| Formula | Space group | System | Method | Remark | Result | expt. |
|---|---|---|---|---|---|---|
| C$_{10}$H$_{24}$N$_2$NiO$_6$ | C2, monoclinic | under 1 GPa pressure | r2SCAN+rVV10 | - | largest spin moment on one atom 1.684 μB | - |
| ZnMnBa$_2$O$_2$SeS | P3m1, trigonal | collinear AFM, moments changing sign from one (0001) plane to the next | r2SCAN | - | largest spin moment on one atom 4.373 μB; energy relative to the ferromagnetic start 0.01 meV per Mn atom | - |
| Ba3IrO6 | C2/m | +2.4% biaxial strain in the (010) plane, other dimensions held | r2SCAN | doubtful: two programs disagree under PBEsol | largest spin moment on one atom 1.655 μB; energy relative to the unstrained cell 11.65 meV/atom | - |
| neptunium chloride (NpCl$_3$) | P6$_3$/m, hexagonal | +1.5% strain along [0001], no Poisson relaxation | HSE06 | - | largest spin moment on one atom 3.950 μB | - |
| VGeO$_4$ | I4$_1$md, tetragonal | - | PBEsol | - | largest spin moment on one atom 0.842 μB | - |
| MnS2 | Fd-3m | on the lattice of TiS2 | HSE06 | - | largest spin moment on one atom 3.582 μB | unstrained MnS2 (pyrite, Pa-3): ordered moment 5 μB (for Mn) |
| yttrium iridium oxide (Y$_6$IrO$_{12}$) | R-3, rhombohedral | +4.5% strain along [0001], no Poisson relaxation | HSE06 | - | largest spin moment on one atom 1.765 μB | - |
| Pr2Zr2O5S2 | I4/mmm | at 10 GPa | TASK | - | largest spin moment on one atom 1.851 μB | - |